DFT results

monoclinic Ni2GeSi(0 0 1) slab [P21/m, monoclinic], 11.3 Å film | rev-vdW-DF2 | D(E) averaged from about 0.2 eV below to about 0.2 eV above E_F: 0.442 states/eV per atom
ZnGeNAs [P3m1], neutral As-on-Ge antisite, 36-atom cell, from the pure elements | DFT-PBE | formation energy E_f: 1.29 eV
Ge2Sn3SiN8 [Pm] | HSE06@PBE | computed energy band gap: 2.30 eV
tetragonal CaSrO4(1 0 0) slab [I422, tetragonal], 4.9 Å film | DFT-PBEsol | ionisation energy: 4.06 eV
rutile hafnia | DFT-PBEsol (remark: doubtful: it includes the strain energy of another functional's geometry) | ΔH_f: -3.49 eV per atom [experiment: HfO2 (monoclinic, P21/c): formation enthalpy = -1140 kJ/mol, or -3.93 eV/atom (298 K)]
hexagonal W3MoSe8 [P-6m2, hexagonal], Cr_W defect (site 2 of 2), 1 in 9 | rev-vdW-DF2 (remark: doubtful) | cell length a: 3.297 Å | unit-cell parameter c: 26.09 Å | ⟨d⟩ from the doped site to its 6 NNs: 2.463 Å | ΔV/V (per-atom volumes): -0.642 %
TiCoSi [Pnma], (100) surface, 12.1 Å film | DFT-PBE | D(E) averaged from about 0.2 eV below to about 0.2 eV above E_F: 0.900 states/eV per atom
FeSi-type ruthenium monosilicide [P213, cubic], neutral V_Ru defect, 32-atom cell, Si-rich | PET-OMAD-S (machine-learned potential) | formation energy E_f: -0.04 eV